Simulation summary

compound; symmetry; system; method; remark; result
RhAl3; Pm-3n; -; r²SCAN; -; "near-Fermi-level density of states (DOS, window half-width ≈ 0.2 eV) 0.155 states/eV per atom; total-energy difference E − E_P63/mmc 64.02 meV atom⁻¹"
Ga7P6Sb; R3m; same cell size and shape as In7P6Sb; SevenNet-l3i5 (machine-learned potential); without LO-TO splitting; ω_max(Γ) 281 cm-1